According to AM05, AuCu4In (space group Cmmm) (remark: doubtful: it includes the strain energy of another functional's geometry) has a formation energy per atom of -0.04 eV per atom.

According to SevenNet-0+D3(BJ) (machine-learned potential), CdMnTe2 (space group R3m) (remark: not the ground state) has a formation energy per atom of -0.21 eV per atom.

According to PET-MAD-S 1.6 (machine-learned potential), YHfSb (space group P4/nmm) (remark: without LO-TO splitting) has an ω_max(Γ) of 170 cm^-1.

According to BEEF-vdW, Mg2SnHg2S5 (space group R3m) (at 4 GPa) has a V/N of 20.1 Å^3/atom.

At the Stillinger-Weber (force field) level, Cd3ZnS3Te (space group P3m1) (ε_[11-20] = -1%, uniaxial) shows a V/N of 25.3 Å^3/atom.

According to HSE, Bi2TeI (space group R-3m) (remark: doubtful) has a calculated bandgap energy of 0.22 eV.

According to PET-OMat-S (machine-learned potential), RhCo3Ag3Cu (space group P-4m2) has a V/N of 14.0 Å^3/atom.

At the PBEsol+DMFT level, Ni6ZnGe (space group P-6m2) shows a calculated bandgap energy of 0.00 eV.